Calculated properties

1. Cs2TlInCl6 in Fm-3m: r2SCAN+rVV10 mean Bader atomic volume of cesium 41.9 Å³, mean Bader atomic volume of thallium 27.9 Å³, mean Bader atomic volume of indium 13.4 Å³, mean Bader atomic volume of chlorine 34.0 Å³
2. Ca2Pd2Bi3 in C2/m: r2SCAN+rVV10 mean Bader atomic volume of calcium 15.4 Å³, mean Bader atomic volume of palladium 25.6 Å³, mean Bader atomic volume of bismuth 31.9 Å³
3. NaTa3O8 in Ibam: DFT-r2SCAN mean Bader atomic volume of sodium 8.7 Å³, mean Bader atomic volume of tantalum 8.8 Å³, mean Bader atomic volume of oxygen 12.2 Å³
4. C6H14N4O2 in C2/c: r2SCAN+rVV10 mean Bader atomic volume of carbon 6.4 Å³, mean Bader atomic volume of hydrogen 4.9 Å³, mean Bader atomic volume of oxygen 16.1 Å³, mean Bader atomic volume of nitrogen 14.8 Å³
5. monoclinic Pd₂SnTe in P2₁/c, #14: DFT-r2SCAN mean Bader atomic volume of palladium 19.2 Å³, mean Bader atomic volume of tin 19.7 Å³, mean Bader atomic volume of tellurium 26.7 Å³
6. orthorhombic IrPdB in Fdd2, #43: DFT-r2SCAN mean Bader atomic volume of iridium 15.9 Å³, mean Bader atomic volume of palladium 15.0 Å³, mean Bader atomic volume of boron 6.2 Å³
7. monoclinic Sr₂GaSnN in P2₁/m, #11: r2SCAN+rVV10 mean Bader atomic volume of strontium 20.2 Å³, mean Bader atomic volume of gallium 21.1 Å³, mean Bader atomic volume of tin 44.6 Å³, mean Bader atomic volume of nitrogen 20.4 Å³
8. Fr3Sb5O9 in P31m: r2SCAN+rVV10 mean Bader atomic volume of francium 42.6 Å³, mean Bader atomic volume of antimony 25.6 Å³, mean Bader atomic volume of oxygen 18.7 Å³
9. tetragonal Ca₂Pt₃ZnSi₄ in P-4m2, #115: DFT-r2SCAN mean Bader atomic volume of calcium 12.9 Å³, mean Bader atomic volume of platinum 26.0 Å³, mean Bader atomic volume of zinc 14.4 Å³, mean Bader atomic volume of silicon 14.0 Å³
10. orthorhombic Co₂RhS₄ in Imma, #74: DFT-r2SCAN mean Bader atomic volume of cobalt 11.1 Å³, mean Bader atomic volume of rhodium 13.5 Å³, mean Bader atomic volume of sulfur 19.1 Å³
11. LaY2Ni3In3 in Amm2: DFT-r2SCAN mean Bader atomic volume of lanthanum 22.0 Å³, mean Bader atomic volume of yttrium 16.2 Å³, mean Bader atomic volume of nickel 20.1 Å³, mean Bader atomic volume of indium 23.9 Å³
12. orthorhombic SrPtCd in Pnma, #62: DFT-r2SCAN mean Bader atomic volume of strontium 19.0 Å³, mean Bader atomic volume of platinum 31.3 Å³, mean Bader atomic volume of cadmium 22.5 Å³
13. monoclinic CoNi₅Rh₄ in C2/m, #12: DFT-r2SCAN mean Bader atomic volume of cobalt 10.3 Å³, mean Bader atomic volume of nickel 10.6 Å³, mean Bader atomic volume of rhodium 14.5 Å³
14. monoclinic C₁₈H₁₀S₂ in P2₁/c, #14: r2SCAN+rVV10 mean Bader atomic volume of carbon 10.4 Å³, mean Bader atomic volume of hydrogen 6.4 Å³, mean Bader atomic volume of sulfur 24.9 Å³
15. Ba4Cr2TaS9 in P321: DFT-r2SCAN mean Bader atomic volume of barium 26.2 Å³, mean Bader atomic volume of chromium 9.6 Å³, mean Bader atomic volume of tantalum 14.3 Å³, mean Bader atomic volume of sulfur 27.6 Å³
16. orthorhombic Ba₂Ga in Pnma, #62: DFT-r2SCAN mean Bader atomic volume of barium 35.2 Å³, mean Bader atomic volume of gallium 51.8 Å³
17. orthorhombic La₂TiVN₅ in Cmc2₁, #36: DFT-r2SCAN mean Bader atomic volume of lanthanum 18.0 Å³, mean Bader atomic volume of titanium 8.0 Å³, mean Bader atomic volume of vanadium 7.7 Å³, mean Bader atomic volume of nitrogen 14.2 Å³
18. monoclinic Ag₅Zn₇ in C2/m, #12: DFT-r2SCAN mean Bader atomic volume of silver 17.5 Å³, mean Bader atomic volume of zinc 13.9 Å³
19. orthorhombic Tl₅Br₄Cl in Immm, #71: r2SCAN+rVV10 mean Bader atomic volume of thallium 32.7 Å³, mean Bader atomic volume of bromine 38.7 Å³, mean Bader atomic volume of chlorine 33.1 Å³
20. tetragonal MgAu₅Sb in P4/mmm, #123: DFT-r2SCAN mean Bader atomic volume of magnesium 5.6 Å³, mean Bader atomic volume of gold 21.8 Å³, mean Bader atomic volume of antimony 22.9 Å³
21. tetragonal Pd₅Pt₄In₄ in I4/m, #87: DFT-r2SCAN mean Bader atomic volume of palladium 16.5 Å³, mean Bader atomic volume of platinum 18.4 Å³, mean Bader atomic volume of indium 14.4 Å³
22. monoclinic Cs₂TlCu₂Cl₆ in C2/m, #12: r2SCAN+U+rVV10 mean Bader atomic volume of cesium 39.5 Å³, mean Bader atomic volume of thallium 24.0 Å³, mean Bader atomic volume of copper 14.8 Å³, mean Bader atomic volume of chlorine 31.9 Å³
23. triclinic C₁₈H₂₄N₆O₆S₂ in P-1, #2: r2SCAN+rVV10 mean Bader atomic volume of carbon 10.6 Å³, mean Bader atomic volume of hydrogen 4.7 Å³, mean Bader atomic volume of oxygen 17.6 Å³, mean Bader atomic volume of nitrogen 16.9 Å³, mean Bader atomic volume of sulfur 5.1 Å³
24. Ti4WBi2 in I4/mcm: DFT-r2SCAN mean Bader atomic volume of titanium 12.8 Å³, mean Bader atomic volume of tungsten 24.9 Å³, mean Bader atomic volume of bismuth 35.7 Å³